First-principles data

1. hydrogen-covered 2×1 silicon (001) surface, cell's unreacted Si-H bonds (14, held in place) around the step BH3(g) + H* → BH2* + H2(g) (at a surface Si atom), supercell cross-section 2.4 nm²: PBEsol Born charges (remark: not checked against measurements; rough, from few k-points) total IR absorption intensity of these bonds' stretches in the step's initial state (E-field along the surface normal) 187 km/mol
2. α-cristobalite SiO2(101) with 4.9 single silanols per nm², cell's unreacted O-H bonds (3, held in place) around the step O-H* + SiMe3Cl → O-SiMe2Cl* + CH4, 1.6 nm² cell: PBEsol Born charges (remark: not checked against measurements; the product may have lower forms; rough, from few k-points) total IR absorption intensity of these bonds' stretches in the step's product state (E-field along the surface normal) 27 km/mol
3. Ge(100)-(2×1)-H phase with all dimers doubly occupied as H–Ge–Ge–H, cell's unreacted Ge-H bonds (3, held in place) around the step Ge-H* + Hf(NEtMe)4 → Ge-Hf(NEtMe)3* + HNEtMe, supercell cross-section 1.3 nm²: PBEsol Born charges (remark: not checked against measurements; rough, from few k-points) total IR absorption intensity of these bonds' stretches in the step's initial state (E-field along the surface normal) 77 km/mol